the nonpolar orthorhombic Pbcn polymorph of HfO2 (epitaxially strained to the (011) plane of the polar phase at +3% biaxial strain, in its own lowest-energy orientation) was studied in PBEsol (remark: not checked against measurements), where its energy relative to the polar Pca21 film equals 42.9 meV per formula unit. Within r²SCAN+rVV10, the P21/c monoclinic phase of HfO2 with Ca dopants at 3.12% of cation sites and charge-neutralizing O vacancies at 1.56% of sites (polar-phase (001) in-plane lattice, ε_∥ = -3%, this phase in its lowest-energy epitaxial orientation, single quasirandom Hf31CaO63 supercell) (remark: not checked against measurements) is found to have an energy relative to the polar Pca21 film of -27.4 meV per formula unit.